formula  symmetry  system  functional  remark  result
CuO  I4/m, tetragonal  neutral V$_\text{Cu}$ defect, 32-atom host supercell  r2SCAN  -  mean outward shift of the defect site's first shell of neighbours 0.227 Å; largest shift of a host atom 0.503 Å
HfSiSe$_{4}$  I4$_{1}$/a, tetragonal  -  r2SCAN  -  formation energy -0.8 eV/atom
Ta$_{2}$Nb$_{4}$Si$_{5}$  C2/c, monoclinic  -  PBEsol  -  density of states within about 0.4 eV of the Fermi level 0.506 states/eV per atom
Ba2Au2SnAs  P-6m2  neutral Au vacancy (next to 3 As), 24-atom cell, from the pure elements  PBEsol  -  formation energy 1.0 eV
GaAl$_{2}$N$_{3}$  P4/nmm, tetragonal  P$_\text{N}$ defect (next to 5 Al and 1 Ga), substitution level 1/24  HSE06  -  substitution energy 5.6 eV
H$_{4}$CoO$_{2}$Br$_{2}$  C2/m, monoclinic  neutral Kr$_\text{i}$ defect, 27-atom supercell, referenced to the pure elements  HSE06  doubtful: it includes the strain energy of another functional's geometry  formation energy 1.9 eV
Ti3WRu4  R-3m  (11-20) surface, 8.6 Å film  HSE06  -  calculated band gap 0.0 eV
Nb$_{2}$RhAu$_{2}$  Immm, orthorhombic  (110) surface plane, 9.3-Å-thick slab  HISS+SOC  -  calculated band gap 0.0 eV
BaSrMgH6  P3m1  -  PET-OMAD-S+D3(BJ) (machine-learned potential)  -  bulk modulus 46 GPa
Ru4Ga  I4/m  -  PET-OMat-S (machine-learned potential)  -  volume 14 Å³/atom
Hf$_{2}$Co$_{3}$Si$_{4}$  P2$_{1}$/c, monoclinic  (001) surface plane, 4.8-Å-thick slab  PBEsol  -  surface energy 2.5 J/m2
Sr$_{3}$MgIn$_{2}$  P4/mmm, tetragonal  (110) surface plane, 8.6-Å-thick slab  HSE06  -  calculated band gap 0.0 eV
RhSnTe  P21/c  (010) surface, 9.9 Å film  HISS+SOC  doubtful: so small a gap may close between the k-points  calculated band gap 0.1 eV
akimotoite (MgSiO3)  R-3  Ga substituting for Mg, 1 in 14  PBEsol  doubtful: the cell isn't fully relaxed  substitution energy 4.8 eV
TiMoAl4  Imma  (110) surface, 8.2 Å film  LDA  -  magnetic moment 0.0 μB/atom
pyrite IrO$_{2}$  -  -  LDA  -  density of states within about 0.4 eV of the Fermi level 0.609 states/eV per atom
CaBe$_{2}$N$_{2}$  I4/mcm, tetragonal  As$_\text{N}$ defect, substitution level 1/16  HSE06  -  calculated widest gap near the Fermi level 2.993 eV; calculated gap between filled and empty levels 2.993 eV
RuRhNi$_{2}$Cu$_{8}$  I4/mmm, tetragonal  -  HSE06  -  density of states within about 0.4 eV of the Fermi level 0.363 states/eV per atom; spin polarisation near the Fermi level -26.21 %; largest spin moment on one atom 1.998 μB
CaIrP  P2$_{1}$3, cubic  -  PET-MAD-S 1.6 (machine-learned potential)  -  shear modulus (Hill average) 23.12 GPa; Young's modulus (Hill average) 64.80 GPa; elastic constant C11 126.1 GPa; elastic constant C12 101.7 GPa; elastic constant C44 35.39 GPa; Poisson's ratio (Hill average) 0.402
SrCuGaSi$_{2}$  I$\bar{4}$m2, tetragonal  (100) surface plane, 4.3-Å-thick slab  HSE06  doubtful  work function 3.5 eV
Sn$_{8}$Ge$_{2}$S$_{9}$Se  P1, triclinic  neutral S$_\text{Sn}$ defect (site 5 of 8), 40-atom supercell, referenced to the pure elements  PET-OMat-S (machine-learned potential)  -  formation energy 1.5 eV
W$_{2}$Mo$_{3}$S$_{5}$Se$_{5}$  Cm, monoclinic  nanosheet, 1L  HSE06+D3(BJ)  -  calculated band gap 2.0 eV
ZrTiPt$_{10}$  C2/m, monoclinic  -  EAM (force field)  -  shear modulus (Hill average) 33.68 GPa; Young's modulus (Hill average) 95.76 GPa; highest zone-centre vibration of the computed cell 229.9 cm⁻¹; energy of mixing from TiPt5 and ZrPt5 in the Cmmm structure -1.318 meV/atom; Poisson's ratio (Hill average) 0.422; longitudinal speed of sound in a polycrystal 3.698 km/s
Sn$_{2}$Si$_{5}$Ge$_{7}$  P1, triclinic  neutral Si$_\text{Sn}$ defect (site 1 of 2), 28-atom supercell, referenced to the pure elements  r2SCAN  -  formation energy -0.1 eV